First-principles data

## a-SiO2 terminated by OH at an areal density of 4.1 nm⁻², band of the bend of OH bonded to Si (mixed with the Si-O stretch of OH bonded to Si; motion of the slab's own bonds; the higher in wavenumber of 2 such; one mode per cell) at the reacting site before the step O-H* + Si(nPr)Cl3 → O-Si(nPr)Cl2* + HCl, 1.5 nm² per periodic cell
r²SCAN+rVV10 results
remark: one small patch, and a learned potential made the glass; less sure, as it couples to atoms that were held
share of the named motion in the band: 61 %